wurtzite AlN (P63mc), Mg on Al's site next to a vacancy of N, charge +1, spin 1/2, about Cs symmetry, nucleus: N with 4 Al at 1.84 to 1.92 Å, 1.84 Å from the atom with the most spin, mean of 2 alike; r²SCAN on HSE06 geometries (remark: in a test radical the isotropic part was over 25% off the all-electron value); isotropic ¹⁴N hyperfine coupling a 5.28 MHz; axial ¹⁴N hyperfine coupling b (A∥ = a + 2b) 1.40 MHz
h-BN, Mg_{B}, at the measured lattice, charge 0, spin 1/2, about C1 symmetry, nucleus: N with 2 B at 1.42 to 1.43 Å and 1 Mg at 1.99 Å, with the most spin; DD-PBE0 on HSE06 geometries; isotropic ¹⁴N hyperfine coupling a 50.4 MHz; axial ¹⁴N hyperfine coupling b (A∥ = a + 2b) 32.2 MHz; quadrupole coupling eQVzz/h of ¹⁴N 3.44 MHz; net spin on the atom (in its Voronoi cell) 0.622 electrons